{"compound": "orthorhombic BaVS3", "system": "(110) facet, 11.5 Å slab", "method": "DFT (r2SCAN)", "remark": "doubtful: this method may have relaxed the cell to another structure than the given one", "surface energy [J/m^2]": 0.3}